In2ScN3 [Cmc2_1, No. 36] was studied in DFT (PBE), where its calculated E_g (direct) equals 1.641 eV.

zinc-blende SiGe [F-43m] (at 4 GPa) was studied in HSE06@PBE, where its calculated E_g (direct) equals 3.278 eV.

TaNbN2 [Imm2, No. 44] (biaxial ε_∥ = +3%, (001) plane) was studied in DFT-LDA, where its calculated E_g (direct) equals 0.368 eV.

Within DFT-LDA, In2TeSe [R3m, No. 160] (at a pressure of 8 GPa) is found to have a calculated E_g (direct) of 0.665 eV.

Ruddlesden-Popper Ba2PbO4 [I4/mmm, No. 139] (at a pressure of 15 GPa) was studied in HSE06@PBE, where its calculated E_g (direct) equals 3.548 eV.

Sc2YInO6 [R3] (+1.5% biaxial strain in the (0001) plane) was studied in DFT (PBEsol), where its calculated E_g (direct) equals 3.378 eV.

GaAs [R-3m, No. 166] was studied in GW (G₀W₀@PBE), where its calculated E_g (direct) equals 1.282 eV. Measurements on GaAs (cubic, F-43m) find a band gap of 1.35 eV.

Within HSE06 hybrid DFT, Zn4S3O [P3m1, No. 156] (biaxial ε_∥ = -1%, (0001) plane) is found to have a calculated E_g (direct) of 1.923 eV.